GaN, gallium vacancy next to oxygen replacing nitrogen, charge +1, spin 3/2, about Cs symmetry, nucleus: Ga with 4 N at 1.93 to 1.94 Å, 1.93 Å from the atom with the most spin, mean of 2 alike, the lower in isotropic coupling's size of 2 such / DD-PBE0 on HSE06 geometries (remark: a state with opposed spins is lower; the ground state is unsure) / quadrupole coupling eQVzz/h of ⁶⁹Ga 10.2 MHz / net spin on the atom (in its Voronoi cell) -0.004 electrons